crystal & system & functional & remark & O K-edge absorption onset at a cross section of 0.25 Mb [eV] & centroid energy of the O K-edge absorption spectrum between 528 and 548 eV [eV] & 1st peak energy in O K-XANES (of 3 peaks) [eV] & hν at the 2nd of 3 O K-edge absorption maxima [eV] & O K-edge absorption peak energy (3rd of 3 peaks) [eV] \\
\hline
low-density non-crystalline InGaZnO$_4$ (mass density 5.24 g/cm³) & O atom (neighbours Ga at 1.94 Å (which has 5 O), Zn at 1.97 Å (4 O), Zn at 2.09 Å (4 O), In at 2.16 Å (5 O)), pristine, quenched model 1, 1 eV broadening, energies calibrated against the measured ZnO peak & r²SCAN with a full core hole & such values missed their lab check; a learned potential made the glass & 531.95 & 538.84 & 534.2 & 537.4 & 541.5 \\